Computed values

1. antiparallel bilayer of Bi2Te3 in AbCaB BaCbA stacking, sites lettered from the bottom, anions in capitals: DFT-LDA (remark: not checked against measurements) energy relative to AbCaB CbAcB stacking 171.00 meV per unit cell, interlayer distance between facing atomic planes 3.755 Å